compound	symmetry	theory	ρ<sub>calc</sub> [g/cm³]	mean nearest-neighbor separation [angstrom]	unit-cell parameter a [angstrom]	c-axis length [angstrom]	⟨d<sub>NN</sub>⟩ (Tl site, 12-fold coordination) [angstrom]	lab value
zirconium thallium carbide	P6<sub>3</sub>/mmc	r²SCAN	8.923	2.527	3.380	15.00	3.285	density = 9.17 g/cm³ (M2AX (211 MAX phase), theoretical density from lattice parameters), a = 3.36, c = 14.79 Å (Cr2AlC type (H-phase))